Calculated properties

formula & space group & system & theory & remark & result \\
\hline
BaLaTi$_{2}$O$_{6}$ & P4/mmm & - & HISS & - & DOS near E$_{F}$ (about ±0.4 eV) 0.227 states/eV per atom \\
Pd$_{2}$Ag$_{7}$ & P-31m & (10-10) face, 8.5 Å film & r2SCAN meta-GGA & - & workfunction 4.13 eV \\
(100)-oriented orthorhombic Nb3MoCN2 surface & Immm & 4.4 Å film & HSE06 hybrid DFT & doubtful & DOS near E$_{F}$ (about ±0.2 eV) 0.282 states/eV per atom \\
CaHf$_{3}$N$_{4}$ & P6$_{3}$/mmc & neutral interstitial N, 48-atom cell, from the pure elements & MS-B86bl & doubtful: it includes the strain energy of another functional's geometry & formation energy E$_{f}$ 2.73 eV \\
MgSc$_{2}$In & Cmcm & neutral vacant Sc site, 32-atom cell, from the pure elements & DFT (PBEsol) & - & formation energy E$_{f}$ 1.59 eV \\
zinc-blende InN & - & Br replacing N, 1 in 16 & optB88-vdW & doubtful & total spin moment per cell 0.116 μ_B; largest atomic spin magnetic moment 0.004 μ_B \\
Cu2Al & I41/amd & (001) surface, 16.7 Å film & HSE06 hybrid DFT & doubtful: it includes the strain energy of another functional's geometry & surface energy per unit area 1.47 J m-2 \\
Pb5CdS6 & P-3m1 & (10-10) surface, 7.1 Å film & DFT (PBEsol) & - & EA 4.16 eV \\
Ag$_{2}$GaBO$_{4}$ & I-4 & - & r2SCAN meta-GGA & - & calculated largest E$_{g}$ near the Fermi energy 0.910 eV; calculated energy separation between the highest filled and lowest empty states 0.910 eV \\
MgRh$_{2}$Zn$_{3}$ & P2$_{1}$/m & (010) face, 4.0 Å film & AM05 & doubtful & DOS near E$_{F}$ (about ±0.2 eV) 0.458 states/eV per atom \\
Co$_{2}$HfSi$_{2}$ & I4/mmm & Ga replacing Si, 1 in 10 & MACE-MPA-0 (machine-learned potential) & - & substitution energy E$_{sub}$ 1.20 eV \\
Ta4Cr & I4/m & (100) surface, 3.6 Å film & r2SCAN meta-GGA & - & DOS near E$_{F}$ (about ±0.2 eV) 1.000 states/eV per atom; spin polarization near the Fermi level -12.36 %; largest atomic spin magnetic moment 3.893 μ_B \\
InSb-IV & Cmcm & Mo replacing In (site 1 of 2), 1 in 12 & DFT (PBEsol) & - & DOS near E$_{F}$ (about ±0.4 eV) 0.439 states/eV per atom; spin polarization near the Fermi level 2.10 %; total spin moment per cell 2.073 μ_B; largest atomic spin magnetic moment 1.767 μ_B \\
La2MnPt9 & P4/mmm & neutral Pt vacancy (site 2 of 4), 24-atom cell & DFT (PBEsol) & - & DOS near E$_{F}$ (about ±0.4 eV) 0.672 states/eV per atom; spin polarization near the Fermi level 11.16 %; total spin moment per cell 8.595 μ_B; largest atomic spin magnetic moment 3.821 μ_B \\
In$_{2}$Al$_{2}$PAs$_{3}$ & P-4m2 & - & HSE06 hybrid DFT & - & calculated largest E$_{g}$ near the Fermi energy 1.675 eV; calculated energy separation between the highest filled and lowest empty states 1.675 eV \\
Cd$_{6}$S$_{5}$Se & P2/m & P replacing S (site 3 of 3), 1 in 10 & HSE06 hybrid DFT & - & calculated energy separation between the highest filled and lowest empty states 0.000 eV \\